DFT results

* hafnon (hafnium silicate), F–vacancy defect pair (F_O–V_O), charge 0, spin 1/2, about Cs symmetry, nucleus: Si with 2 O at 1.69 Å, with the most spin: r²SCAN on HSE06 geometries (remark: this charge is never the stable one) Voronoi spin population of the atom 0.404 electrons
* zinc-blende GaP (F-43m), Ga on P's site, charge -1, spin 1/2, about Cs symmetry, nucleus: Ga with 4 Ga at 2.35 to 2.52 Å, part of the defect and with the most spin: r²SCAN on HSE06 geometries Voronoi spin population of the atom 0.251 electrons
* 4H-silicon carbide (P6_3mc, no. 186), Mg–N defect pair (Mg_Si–N_C), 4H polytype, charge 0, spin 1/2, on the hexagonal site of C and the quasi-cubic site of Si, about C1 symmetry, nucleus: Si with 4 C at 1.85 to 1.89 Å, 1.85 Å from the atom with the most spin: PBEsol on HSE06 geometries Voronoi spin population of the atom 0.005 electrons
* m-hafnium oxide, Nb–F defect pair (Nb_Hf–F_i), charge -2, spin 1, about C1 symmetry, nucleus: Hf with 7 O at 2.00 to 2.32 Å, 3.8 Å from the atom with the most spin: PBEsol on HSE06 geometries Voronoi spin population of the atom 0.024 electrons
* tetragonal rutile tin dioxide, substitutional Ni on the Sn site, charge -2, spin 1, about D2h symmetry, nucleus: Sn with 6 O at 1.99 to 2.09 Å, 3.67 Å from the atom with the most spin, mean of 4 alike: DD-PBE0 on HSE06 geometries Voronoi spin population of the atom 0.002 electrons
* beta-Si3N4 (P63/m), B on Si's site next to Mg on Si's site, charge -2, spin 1/2, about Cs symmetry, nucleus: Si with 4 N at 1.72 to 1.74 Å, 1.74 Å from the atom with the most spin: r²SCAN on HSE06 geometries Voronoi spin population of the atom 0.010 electrons
* alpha-alumina (R-3c, no. 167), C–Si defect pair (C_O–Si_Al), charge 0, spin 1/2, about C1 symmetry, nucleus: Si with 5 O at 1.79 to 1.99 Å and 1 C at 1.80 Å, part of the defect, 1.8 Å from the atom with the most spin: DD-PBE0 on HSE06 geometries Voronoi spin population of the atom 0.011 electrons
* diamond cubic silicon (Fd-3m, no. 227), Te–F defect pair (Te_Si–F_i), charge 0, spin 1/2, about C3v symmetry, nucleus: Si with 4 Si at 2.36 Å, 4.49 Å from the atom with the most spin, mean of 3 alike: PBEsol on HSE06 geometries (remark: the cell is far too small for this state; sensitive to the k-mesh) Voronoi spin population of the atom 0.005 electrons
* wurtzite aluminum nitride (P6_3mc, no. 186), substitutional Tc on the Al site, charge +2, spin 1, about C3v symmetry, nucleus: Tc with 4 N at 1.89 to 1.94 Å, part of the defect and with the most spin: HSE06 Voronoi spin population of the atom 1.476 electrons, N_s↑ − N_s↓ in the atom's PAW sphere 0.007 electrons, p-projected spin magnetization within the atom's PAW sphere -0.005 electrons, integrated d spin density inside the atomic PAW sphere 1.410 electrons, N_f↑ − N_f↓ in the atom's PAW sphere -0.001 electrons
* zinc-blende SiGe (F-43m), S on Si's site, an ordered alloy, charge +1, spin 1/2, about Td symmetry, nucleus: Ge with 4 Si at 2.40 Å, 7.75 Å from the atom with the most spin, mean of 12 alike: DD-PBE0 on HSE06 geometries Voronoi spin population of the atom 0.004 electrons
* quartz (silica) (P3_221, no. 154), Zr–O defect pair (Zr_Si–O_i), charge +1, spin 1/2, about C1 symmetry, nucleus: Si with 4 O at 1.59 to 1.71 Å, 2.52 Å from the atom with the most spin: DD-PBE0 on HSE06 geometries Voronoi spin population of the atom 0.003 electrons
* HfZrO4 (Pc), Al on Zr's site next to Ta on Hf's site, polar orthorhombic phase, Hf and Zr in alternate (001) planes, charge +1, spin 1/2, about C1 symmetry, nucleus: Zr with 7 O at 2.04 to 2.30 Å, 3.67 Å from the atom with the most spin: DD-PBE0 on HSE06 geometries (remark: a lower, rearranged state exists) Voronoi spin population of the atom -0.001 electrons